Simulation summary

When GaAs0.2Sb0.8 (alloy, F-43m) is measured, the band gap is 0.68 eV (polycrystal, 300 K, optical). HISS+SOC predicts that Ga5AsSb4 (I-4m2) has a theoretical direct gap Eg,dir of 0.740 eV.

PET-MAD-S 1.6 (machine-learned potential) gives ordered AlP0.4As0.2Sb0.4 (I-4m2, no. 119) a lowest ω_opt(Γ) (< 0 if imaginary) of 57.80 1/cm.

DFT-r2SCAN predicts that NaTaSe2 (P-6m2) has a length of lattice vector a of 3.535 Å, a unit-cell edge length c of 7.512 Å, a crystallographic density Dx of 7.392 g/cc and a mean distance to the closest neighbouring atom of 2.700 Å.

MACE-MPA-0 (machine-learned potential) gives ordered Mg0.4Cd0.4Hg0.2Te (Imm2, no. 44) ((100) in-plane biaxial strain of -0.8%) a strain energy of 0.817 meV per atom and an average in-plane stress (σxx + σyy)/2 (tensile > 0) of -0.453 GPa.

Experimentally, SnCdLi2Se4 (orthorhombic) has a density of 4.511 g/cm³ (calculated from X-ray cell). DFT-r2SCAN gives SnCdLi2Se4 (I-42m, no. 121) a crystallographic density Dx of 4.456 g/cc, a mean distance to the closest neighbouring atom of 2.553 Å, a length of lattice vector a of 5.927 Å, a unit-cell edge length c of 11.90 Å and an average nearest-neighbor distance at the 4-coordinate Li site of 2.535 Å.

r²SCAN+rVV10 predicts that Cd3Sn2SeTe4 (R-3m, no. 166) (remark: doubtful) has a mean density of states in a window of roughly ±0.2 eV centred on EF of 0.173 states/eV per atom.

In experiments on ZrSe2 (phase not stated), the band gap is 1.2 eV (single crystal, 298 K, indirect, E perpendicular to c, optical transmission). PBE0 predicts that ZrSe2 (R-3m, no. 166) has a theoretical bandgap of 1.56 eV.

DFT-PBEsol predicts that FrAu2CuSe2 (C2/m) (on the lattice of FrAu2CuS2) has a theoretical bandgap of 1.01 eV.

mBEEF gives MoGdN3 (Cmcm, no. 63) (remark: doubtful) an electron band mass of 0.87 m₀.

PET-OMat-S (machine-learned potential) gives Zn2STe (P3m1) (-2.4% biaxial strain in the (11-20) plane) a strain energy of 8.832 meV per atom and an average in-plane stress (σxx + σyy)/2 (tensile > 0) of -2.373 GPa.

Experimentally, AlCuS2 (chalcopyrite, I-42d) has a density of 3.47 g/cm³. DFT-r2SCAN gives AlCuS2 (P-4m2, no. 115) a length of lattice vector a of 3.707 Å, a unit-cell edge length c of 5.322 Å, a crystallographic density Dx of 3.512 g/cc, a mean distance to the closest neighbouring atom of 2.276 Å, a smallest first-neighbour distance of copper of 2.292 Å and a longest Cu bond length in the first coordination shell of 2.292 Å.

DFT-r2SCAN predicts that CuCa2Si (Amm2, no. 38) (fixed Ca2IrSi cell) has a mean density of states in a window of roughly ±0.2 eV centred on EF of 0.625 states/eV per atom, an average electron speed at the Fermi level of 3.625 10⁵ m/s, a ħω_p (directional average) of 3.320 eV and a product of resistivity and electron mean free path, averaged over directions of 20.13 10⁻¹⁶ Ω m².

DFT-PBEsol predicts that CaSiO2S (P4mm, no. 99) (remark: doubtful) has a directionally averaged hole effective mass (harmonic mean) of 1.274 m₀.

DFT-HSE06 predicts that Ba2Nb2O7 (C2/m) (+3% uniaxial strain along [010], other dimensions held) has a theoretical direct gap Eg,dir of 5.750 eV.

vdW-DF3-opt1 gives Ti2Ru3IrAl2 (I-4m2) a mean atomic volume of 13.8 A^3/atom.

DFT (LDA) predicts that ScAgZnAl (F-43m) (+3% biaxial strain in the (001) plane, other dimensions held) has an average electron speed at the Fermi level of 7.627 10⁵ m/s, a strain energy of 18.39 meV per atom and an average in-plane stress (σxx + σyy)/2 (tensile > 0) of 6.012 GPa.

DFT-HSE06 predicts that BiScO4 (C2/c, no. 15) has a theoretical bandgap of 2.54 eV.

DFT-HSE06 predicts that Z phase (CrTaN) ((001) in-plane biaxial strain of -1.5%) (remark: without LO-TO splitting) has a top zone-centre optical mode of 659 1/cm.

DFT-r2SCAN gives V4FeW3 (Im-3m) (+5.4% shear strain between [110] and [001]) a mean density of states in a window of roughly ±0.2 eV centred on EF of 0.475 states/eV per atom, a strain energy of 10.22 meV per atom and a σ_shear of 4.720 GPa.

Experimentally, unstrained ScTe (NiAs type, P63/mmc) has a = 4.12, c = 6.748 Å (298 K). Experimentally, unstrained ScTe (hexagonal, P63/mmc) has a density of 5.65 g/cm³ (298 K). DFT-r2SCAN gives NiAs-type ScTe (P6_3/mmc, no. 194) (ε_[11-20] = +1.5%, uniaxial) a unit-cell edge length c of 6.867 Å, a crystallographic density Dx of 5.549 g/cc, a mean distance to the closest neighbouring atom of 2.950 Å, a smallest first-neighbour distance of tellurium of 2.950 Å and a longest Te bond length in the first coordination shell of 2.959 Å.

DFT-PBEsol gives MgNiGe (P4/nmm, no. 129) a phonon-limited basal-plane resistivity at 300 K of 14.83 μΩ·cm, a ρc (phonon-limited, 300 K) of 17.19 μΩ·cm, a λep of 0.426 and a mean free path of electrons at 300 K of 6.422 nm.

MEAM (force field) gives Ni4CoMn (Pmm2, no. 25) a lowest ω_opt(Γ) (< 0 if imaginary) of 108.3 1/cm.

DFT-PBEsol predicts that PdNiTi2 (P4mm, no. 99) has a theoretical bandgap of 0.00 eV.

PET-MAD-S 1.6 (machine-learned potential) gives MoTaNb2 (C2/m, no. 12) a lowest ω_opt(Γ) (< 0 if imaginary) of 104.0 1/cm.